Calculated properties

## Ir$_5$V (No. 65)
r²SCAN results
zz component of the V electric-field-gradient tensor in its principal axis system: 0.95 ×10²¹ V/m²
η of the EFG at V: 0.65
magnitude of the V quadrupole coupling constant: 1.19 MHz
highest V NQR frequency: 0.244 MHz

## SrV2SbO8 (C2/m)
r2SCAN+U results
nearest-neighbour bond length d(V–O): 1.65 Å
nearest-neighbour bond length d(Sb–O): 2.02 Å
nearest-neighbour bond length d(Sr–O): 2.57 Å

## Ru$_4$MgY$_5$ (No. 123)
r²SCAN results
nearest-neighbour bond length d(Y–Ru): 2.87 Å
Mg–Mg nearest-neighbor distance: 3.42 Å

## GdYB8 (Cmmm)
r²SCAN results
zz component of the Gd electric-field-gradient tensor in its principal axis system: -4.51 ×10²¹ V/m²
η of the EFG at Gd: 1
magnitude of the Gd quadrupole coupling constant: 139 MHz
highest Gd NQR frequency: 79.9 MHz
zz component of the Y electric-field-gradient tensor in its principal axis system: -2.21 ×10²¹ V/m²
η of the EFG at Y: 0.69

## NpScCdO$_6$ (No. 163)
r²SCAN results
hole effective mass in the ab plane: 1.9 m0
m$_h$* (∥ c): 4.0 m0

## CuSrAs (No. 109)
r²SCAN results
formation energy: -0.89 eV per atom

## Na5Mg2Tl4 (P2/m)
r²SCAN results
DOS at E$_F$: 0.37 per eV per atom

## ZnCu$_7$Si$_2$ (No. 139)
r²SCAN results
ε$_2$ at 0.5 eV excluding the intraband (Drude) term: 36
ε$_2$ at 0.75 eV excluding the intraband (Drude) term: 35
ε$_2$ at 1 eV excluding the intraband (Drude) term: 57
ε$_2$ at 1.25 eV excluding the intraband (Drude) term: 41
ε$_2$ at 1.5 eV excluding the intraband (Drude) term: 19
ε$_2$ at 2 eV excluding the intraband (Drude) term: 6.9

## PtPd$_6$CaSr$_2$B$_2$ (No. 166)
r²SCAN results
modulus of elasticity in shear: 48.0 GPa
elastic modulus (E): 126 GPa
Poisson's ratio ν: 0.31
theoretical density: 8.62 g/cm3
bulk modulus: 110 GPa
universal anisotropy index (5G_V/G$_R$ + K$_V$/K$_R$ − 6): 0.48

## IrRhWV (No. 119)
r²SCAN results
DOS at E$_F$: 0.73 per eV per atom

## Ga$_2$Cu$_2$MgCa (No. 164)
r²SCAN results
ε$_2$ at 0.5 eV excluding the intraband (Drude) term: 29
ε$_2$ at 0.75 eV excluding the intraband (Drude) term: 33
ε$_2$ at 1 eV excluding the intraband (Drude) term: 25
ε$_2$ at 1.25 eV excluding the intraband (Drude) term: 16
ε$_2$ at 1.5 eV excluding the intraband (Drude) term: 15
ε$_2$ at 2 eV excluding the intraband (Drude) term: 15

## YGeSb (No. 63)
r²SCAN results
average QTAIM charge of Y: 1.66 e
average QTAIM charge of Ge: -1.06 e
average QTAIM charge of Sb: -0.60 e